* Ag1 Pd4 Sr1 (F-43m, no. 216), neutral silver monovacancy (V_Ag), supercell size: 24 atoms, reference: pure elements: SCAN (remark: doubtful: it includes the strain energy of another functional's geometry) formation enthalpy 0.68 eV
* O5 Y2 Zr1 (C2/c, no. 15), neutral yttrium interstitial (Y_i), supercell size: 32 atoms, reference: pure elements: r2SCAN+D3(BJ)-ATM formation enthalpy 3.57 eV
* In5GaP3As3 (Pm), neutral Ga interstitial, 24-atom cell, from the pure elements: PBEsol formation enthalpy 1.97 eV
* ordered Mg0.25Cd0.125Zn0.625O (P3m1, no. 156), neutral cadmium monovacancy (V_Cd), supercell size: 64 atoms, reference: pure elements: HSE06 (remark: doubtful: it includes the strain energy of another functional's geometry) formation enthalpy 5.04 eV
* Au1 Cu1 Rh1 Zn1 (F-43m, no. 216), neutral zinc monovacancy (V_Zn), supercell size: 32 atoms, reference: pure elements: PBEsol formation enthalpy 2.08 eV
* ordered Hf0.5Zr0.5SeTe (P-3m1, no. 164), neutral tellurium on the selenium site (Te_Se) (next to 3 Hf), supercell size: 48 atoms, reference: pure elements: HSE06+D3(BJ) (remark: doubtful: it includes the strain energy of another functional's geometry) formation enthalpy 0.72 eV
* Ca2MnGe2 (C2/m), neutral H interstitial, 30-atom cell, from the pure elements: MACE-MPA-0 (machine-learned potential) formation enthalpy -0.63 eV
* ordered GeS0.25Se0.75 (Pc, no. 7), neutral germanium monovacancy (V_Ge) (site 4 of 4), supercell size: 32 atoms, reference: pure elements: HSE06 (remark: doubtful: it includes the strain energy of another functional's geometry) formation enthalpy 1.28 eV
* In6N2PAs3 (P1), neutral P-on-As antisite (site 2 of 3), 24-atom cell, from the pure elements: r2SCAN formation enthalpy 0.00 eV
* Au1 In3 Rh2 Y3 (P31m, no. 157), neutral rhodium monovacancy (V_Rh), supercell size: 27 atoms, reference: pure elements: HSE06 (remark: doubtful: it includes the strain energy of another functional's geometry) formation enthalpy 1.90 eV
* Mo2 Re1 Se8 Ta1 (Pmm2, no. 25), neutral selenium monovacancy (V_Se) (next to 1 Mo and 2 Ta), supercell size: 24 atoms, reference: pure elements: r2SCAN+rVV10 formation enthalpy 2.97 eV
* F2 I1 La1 (R-3m, no. 166), neutral lanthanum monovacancy (V_La), supercell size: 32 atoms, reference: pure elements: r2SCAN+D3(BJ) formation enthalpy 11.14 eV
* GdMn4Cu3O12 (Im-3), neutral Cu-on-Mn antisite, 40-atom cell, from the pure elements: r2SCAN (remark: doubtful) formation enthalpy 4.04 eV
* PtCu2Al (P4/mmm), neutral Pt-on-Cu antisite, 32-atom cell, from the pure elements: PET-OMAD-S (machine-learned potential) formation enthalpy -0.80 eV
* ordered NbS0.5Se1.5 (P-6m2, no. 187), neutral sulfur on the selenium site (S_Se) (site 3 of 3), supercell size: 36 atoms, reference: pure elements: LDA (remark: doubtful: it includes the strain energy of another functional's geometry) formation enthalpy -0.61 eV
* Bi1 Cs1 S1 Te1 (R3m, no. 160), neutral cesium monovacancy (V_Cs), supercell size: 28 atoms, reference: pure elements: PET-MAD-S 1.6+D3(BJ) (machine-learned potential) formation enthalpy 2.45 eV
* Bi1 In1 Mg14 (P4/mmm, no. 123), neutral bismuth on the magnesium site (Bi_Mg) (site 3 of 5), supercell size: 32 atoms, reference: pure elements: LDA (remark: doubtful: it includes the strain energy of another functional's geometry) formation enthalpy 0.11 eV
* B6 Rh8 Sr3 (Fmmm, no. 69), neutral rhodium monovacancy (V_Rh) (site 3 of 3), supercell size: 34 atoms, reference: pure elements: PET-OMat-S (machine-learned potential) formation enthalpy 2.73 eV
* ordered K0.5Na0.5TaO3 (Amm2, no. 38), neutral sodium on the potassium site (Na_K), supercell size: 40 atoms, reference: pure elements: HSE06 (remark: doubtful: it includes the strain energy of another functional's geometry) formation enthalpy 0.14 eV
* Al5 In2 P3 Sb4 (Cm, no. 8), neutral aluminum monovacancy (V_Al) (site 5 of 5), supercell size: 42 atoms, reference: pure elements: r2SCAN formation enthalpy 2.56 eV
* Ga2 La1 Sc1 (P4/mmm, no. 123), neutral scandium monovacancy (V_Sc), supercell size: 32 atoms, reference: pure elements: r2SCAN formation enthalpy 2.00 eV
* La4 Te7 (Cmm2, no. 35), neutral tellurium monovacancy (V_Te) (6-fold site), La-rich limit, 33-atom supercell: PBEsol (remark: doubtful: it relaxed to a cell whose proportions differ from the given one's by over 8%) formation enthalpy -0.81 eV
* V4AuC2S (P-6m2), neutral S-on-Au antisite, 32-atom cell, from the pure elements: LAK (remark: doubtful: it includes the strain energy of another functional's geometry) formation enthalpy -0.57 eV
* Ba2PdSe (R-3m), neutral Pd-on-Se antisite, 28-atom cell, from the pure elements: SevenNet-l3i5 (machine-learned potential) formation enthalpy 3.48 eV
* ordered In0.6Ga0.4N (R3m, no. 160), neutral nitrogen interstitial (N_i), supercell size: 30 atoms, reference: pure elements: MACE-MPA-0 (machine-learned potential) formation enthalpy 2.24 eV
* La1 N2 Rh2 Sr1 (P-4m2, no. 115), neutral nitrogen interstitial (N_i), supercell size: 24 atoms, reference: pure elements: PBEsol formation enthalpy 0.98 eV
* ordered CdSe0.75Te0.25 (Amm2, no. 38), neutral selenium monovacancy (V_Se) (site 2 of 2), supercell size: 32 atoms, reference: pure elements: r2SCAN+D4 (remark: doubtful: it includes the strain energy of another functional's geometry) formation enthalpy 3.01 eV
* Co8Ge (I4/mmm), neutral Co vacancy (next to 11 Co and 1 Ge), 27-atom cell, Ge-rich: r2SCAN+rVV10 formation enthalpy 1.65 eV
* half-Heusler HfRhAs, neutral rhodium interstitial (Rh_i), supercell size: 24 atoms, reference: pure elements: PET-OMat-S (machine-learned potential) formation enthalpy 1.27 eV
* Ge1 Si11 (P31m, no. 157), neutral germanium on the silicon site (Ge_Si) (site 4 of 5), Si-rich limit, 36-atom supercell: rev-vdW-DF2 (remark: doubtful: it includes the strain energy of another functional's geometry) formation enthalpy -0.19 eV
* In5 Zn2 Zr4 (P2/m, no. 10), neutral zinc interstitial (Zn_i), supercell size: 33 atoms, reference: pure elements: optPBE-vdW (remark: doubtful: it includes the strain energy of another functional's geometry) formation enthalpy 1.13 eV
* Mo1 Nb7 (P4/mmm, no. 123), neutral niobium monovacancy (V_Nb) (site 2 of 4), Nb-rich limit, 32-atom supercell: r2SCAN formation enthalpy 3.03 eV